When Ni5GeSb in P4/mmm is calculated with DFT-r2SCAN, the enthalpy of formation is -0.15 eV per atom.
We ran DFT-r2SCAN on Y2CrN4 (yttrium chromium nitride) in P2_1/m and found that its enthalpy of formation is -1.29 eV per atom.
We ran r2SCAN+U+rVV10 on MnGeO2Br in P2_1/m and found that its enthalpy of formation is -1.39 eV per atom.
We ran DFT-r2SCAN on Na4InIr3S8 (sodium indium iridium sulfide) in R-3m and found that its enthalpy of formation is -0.90 eV per atom.